Calculated properties

α-quartz silicon(IV) oxide, carbon substitutional on oxygen (C_O), -1 charge state, S = 1/2, symmetry close to C1; DD-PBE0 on HSE06 geometries; net spin magnetization summed over all C sites 0.81 electrons; net spin magnetization summed over all O sites 0.11 electrons; net spin magnetization summed over all Si sites 0.08 electrons
4H-carborundum (P63mc, hexagonal), magnesium-vacancy pair (Mg_Si–V_C), 4H phase, S = 1/2 center at the Si h site and C k site, net charge +1 e, local symmetry close to C1; DD-PBE0 on HSE06 geometries; net spin magnetization summed over all C sites 0.89 electrons; net spin magnetization summed over all Mg sites 0.05 electrons; net spin magnetization summed over all Si sites 0.06 electrons
cubic diamond (carbon), vacancy-hydrogen pair (V_C–H_i), charge q = -1, electron spin 1, symmetry ≈ C_3v; DFT-HSE06; net spin magnetization summed over all C sites 1.91 electrons; net spin magnetization summed over all H sites 0.09 electrons
monoclinic hafnium zirconate (Pc, monoclinic), carbon substitutional on oxygen (C_O), spin-1/2 center of approximate C1 symmetry in the +3 charge state, on the O site bonded to 2 Hf and 2 Zr (mean bond length 2.19 Å), polar o-phase, Hf and Zr ordered on alternate (001) planes; r2SCAN on HSE06 geometries; net spin magnetization summed over all C sites 0.56 electrons; net spin magnetization summed over all Hf sites 0.09 electrons; net spin magnetization summed over all O sites 0.26 electrons; net spin magnetization summed over all Zr sites 0.09 electrons
elemental silicon-I, carbon-carbon pair (C_Si–C_i), 0 charge state, S = 1, approximate D2d symmetry; DD-PBE0 on HSE06 geometries; net spin magnetization summed over all C sites 1.13 electrons; net spin magnetization summed over all Si sites 0.86 electrons
sinoite (disilicon dinitride oxide), carbon-vacancy pair (C_N–V_N), -1 charge state, S = 1/2, symmetry close to C1; r2SCAN on HSE06 geometries; net spin magnetization summed over all C sites -0.01 electrons; net spin magnetization summed over all N sites 0.20 electrons; net spin magnetization summed over all O sites 0.07 electrons; net spin magnetization summed over all Si sites 0.74 electrons
β-Si3N4 (P63/m), interstitial C, charge +1, spin 1/2, about C1 symmetry; DFT-HSE06; net spin magnetization summed over all C sites 0.67 electrons; net spin magnetization summed over all N sites 0.21 electrons; net spin magnetization summed over all Si sites 0.12 electrons
monoclinic zirconium(IV) oxide (P21/c, monoclinic), carbon-vacancy pair (C_O–V_O), S = 1/2 center of charge -1 and roughly C1 symmetry, on one O site coordinated by 4 Zr at 2.21 Å on average and another by 3 Zr at 2.09 Å on average; DD-PBE0 on HSE06 geometries; net spin magnetization summed over all C sites 0.05 electrons; net spin magnetization summed over all O sites 0.26 electrons; net spin magnetization summed over all Zr sites 0.70 electrons
zinc-blende SiGe (F-43m), C on Si's site next to a vacancy of Si, an ordered alloy, charge +1, spin 1/2, about Cs symmetry; r2SCAN on HSE06 geometries (remark: sensitive to the k-mesh); net spin magnetization summed over all C sites 0.06 electrons; net spin magnetization summed over all Ge sites 0.67 electrons; net spin magnetization summed over all Si sites 0.27 electrons
monoclinic hafnium(IV) oxide, carbon-fluorine pair (C_O–F_O), S = 1/2 center of charge +2 and roughly C1 symmetry, on one O site coordinated by 3 Hf at 2.08 Å on average and another by 3 Hf at 2.08 Å on average; r2SCAN on HSE06 geometries; net spin magnetization summed over all C sites 0.72 electrons; net spin magnetization summed over all F sites 0.01 electrons; net spin magnetization summed over all Hf sites 0.06 electrons; net spin magnetization summed over all O sites 0.20 electrons
β-Ga2O3 (C2/m), C on O's site next to interstitial H, charge 0, spin 1/2, on the O site with 3 Ga at a mean 1.91 Å, about Cs symmetry; PBEsol on HSE06 geometries (remark: this charge is never the stable one); net spin magnetization summed over all C sites 0.55 electrons; net spin magnetization summed over all Ga sites 0.11 electrons; net spin magnetization summed over all H sites 0.05 electrons; net spin magnetization summed over all O sites 0.29 electrons
rutile tin(IV) oxide (P42/mnm, tetragonal), carbon substitutional on oxygen (C_O), -1 charge state, S = 1/2, near-C2v symmetry; DFT-HSE06; net spin magnetization summed over all C sites 0.89 electrons; net spin magnetization summed over all O sites 0.11 electrons; net spin magnetization summed over all Sn sites 0.01 electrons
wurtzite ZnO (P63mc), C on O's site, charge +1, spin 3/2, about C3v symmetry; r2SCAN on HSE06 geometries (remark: this charge is never the stable one); net spin magnetization summed over all C sites 1.88 electrons; net spin magnetization summed over all O sites 0.64 electrons; net spin magnetization summed over all Zn sites 0.48 electrons